| Crystal | Space group | Case | measured | Theory | Remark | Result |
|---|---|---|---|---|---|---|
| scheelite WSrO4 | - | uniaxial [110] strain of +0.8% | unstrained WSrO4 (scheelite, I41/a): refractive index = 1.9157 (single crystal, at 435.8 nm, along c, minimum deviation prism) | DFT (PBEsol) | - | lowest Γ-point phonon frequency excluding acoustic modes (imaginary reported as negative) 69.66 cm-1; mean clamped-ion dielectric constant 3.619; n_∞ (orientational average) 1.902 |
| cesium tantalum fluoride Cs2TaF4 | Fmmm, #69 | - | - | DFT (PBEsol) | doubtful: it relaxed to a cell whose proportions differ from the given one's by over 8% | volume per atom 19.6 Å³/atom |
| Cu3In2AlO6 | C2/m | - | - | HSE06 hybrid DFT | - | theoretical minimum direct band gap 2.177 eV |
| Zr2CoNi intermetallic | P21/m, #11 | ε_biax = +1% in the (001) plane | - | r2SCAN meta-GGA | without LO-TO splitting | ω_max(Γ) 216 cm-1 |